Simulation summary

Formula, Space group, System, Functional, Result
Sc3AlN4, "Pmn2_1, #31", -, r2SCAN, cell volume per atom 11.2 Å^3/atom
Cu2P(110) surface, "Fm-3m, #225", -, r2SCAN+rVV10, E_vac − E_F 4.71 eV
Ti3CoC4, "Cmmm, #65", "double counting: fixed, bands: pbesol, kelvin: 600", "PBEsol+DMFT at 600 K with a fixed double counting, paramagnetic", DMFT-calculated electronic gap of the paramagnet 0.0 eV; m*/m_band (DMFT) 1.16; Sommerfeld coefficient γ per formula unit from DMFT 8.6 mJ/(mol K²); largest dynamically screened local magnetic moment along a single axis in the paramagnetic phase (DMFT) 0.15 μ_B; largest unscreened (instantaneous) local moment along one axis within DMFT 1.49 μ_B
NiFe2Cl6, "C2/c, #15", -, r2SCAN+U+rVV10, largest local moment 3.47 μ_B; magnetization 0.00 T; energy of the lowest non-ferromagnetic order relative to the ferromagnetic state -25 meV per magnetic atom
Co6NiPt, Fm-3m, -, r2SCAN, shear modulus G 90 GPa; Young's modulus (Y) 235 GPa
Mn22CuB6, "Fm-3m, #225", -, r2SCAN, largest local moment 3.52 μ_B; magnetization 0.15 T; abs(P(E_F)) 19 %; energy of the lowest non-ferromagnetic order relative to the ferromagnetic state -247.1 meV per magnetic atom
ZrSnGe2, "Cmcm, #63", -, r2SCAN, cell volume per atom 20.5 Å^3/atom
Cu4MgO3, P-1, -, r2SCAN, cell volume per atom 11.8 Å^3/atom